crystal; symmetry; case; theory; remark; surface formation energy [J/m2]; expt.
orthorhombic Ga2Ru3MnMoTi(111) slab; Cmme, #67; -; PBEsol; -; 2.45; -
tetragonal ordered V3In0.5Ga0.5(110) slab; P4/mmm, #123; -; r²SCAN; -; 2.62; -
monoclinic Mn5Nb4Li6H30(30-1) slab; C2/m, #12; -; r²SCAN; -; 0.54; -
cubic SnRu2Lu(110) slab; Fm-3m, #225; -; r²SCAN; -; 1.65; -
trigonal VTe2(0001) slab; P-3m1, #164; -; r²SCAN+rVV10; -; 0.20; -
monoclinic MoCs8As14S4(103) slab; C2, #5; -; r²SCAN+rVV10; -; 0.19; -
monoclinic SiO2(201) slab; C2, #5; -; r²SCAN+rVV10; -; 1.15; SiO2 (phase not stated): mean surface energy 0.3 J/m²
cubic Ga8InRu3Ho3(210) slab; Pm-3m, #221; -; r²SCAN; -; 1.55; -
orthorhombic AlLiH4(010) slab; P21212, #18; -; r²SCAN; -; 0.40; -
NbPO5; P42/m; (112) surface; r²SCAN; -; 0.64; -
B2O3; Imm2; (010) surface; r²SCAN; -; 0.47; B2O3 (phase not stated): mean surface energy 0.096 J/m² (solid)
orthorhombic Au3CuCs4Ge4S16(011) slab; Cmmm, #65; -; r²SCAN; may be polar; 0.27; -
triclinic Cs5Ge2TeS6(121) slab; P-1, #2; -; r²SCAN; -; 0.16; -
K5BaNb6O18; P-3m1; (01-13) surface; r²SCAN; -; 0.87; -
triclinic Hg2AgTlSi2O2F12(121) slab; P1, #1; -; r²SCAN; -; 0.39; -
rhombohedral Cs4CNBr3(01-12) slab; R3m, #160; -; r²SCAN; -; 0.15; -
monoclinic Ni3CrHf4As4(10-1) slab; Pm, #6; -; r²SCAN; -; 1.68; -
cubic TiPd3S4(310) slab; Pm-3n, #223; -; PBEsol; -; 0.07; -
Mn2Ni4Al3; I4/mmm; (110) surface; r²SCAN; -; 1.72; -
GeS; P63mc; (0001) surface; r²SCAN; -; 0.02; -
tetragonal V9Nb2SiB6(102) slab; P4/mcc, #124; -; r²SCAN; -; 3.40; -
trigonal Bi2CaO6(2-1-11) slab; P-31m, #162; -; r²SCAN; -; 0.85; -
L21 MnCo2Sb(311) slab; -; -; r²SCAN; -; 1.86; -
Ag3CuTeS; I213; (310) surface; r²SCAN+rVV10; perhaps lowered by a distortion; 0.53; -
MgCd2As2; P-3m1; (01-12) surface; r²SCAN+rVV10; -; 0.67; -
rhombohedral CrLiO3(10-10) slab; R3c, #161; -; r²SCAN; -; 0.21; -
LiScO2; R-3m; (0001) surface; r²SCAN; -; 0.87; -
willemite-II Si3N4(211) slab; I-43d, #220; -; r²SCAN; may be polar; 3.11; Si3N4 (phase not stated): mean surface energy 1.8 J/m² (clean powder)
monoclinic LiSiBO4(101) slab; Pc, #7; -; r²SCAN; -; 0.95; -
hexagonal WZnN2(0001) slab; P63/mmc, #194; -; r²SCAN; -; 1.51; -
cubic GaIrMn6(100) slab; Fm-3m, #225; -; r²SCAN; -; 1.74; -
orthorhombic Al2Re4Ce(010) slab; Cmmm, #65; -; r²SCAN; -; 1.49; -